Simulation summary

LAK on r2SCAN geometries predicts that a Ga atom (bonded to 4 O at 1.78 to 1.91 Å) in amorphous InGaZnO4 of low density (4.75 g/cm³) (defect-free, quenched sample 8) (remark: such values missed their lab check; a learned potential made the glass) has a ⁷¹Ga quadrupole coupling C_Q (eQV_zz/h) of 27.1 MHz.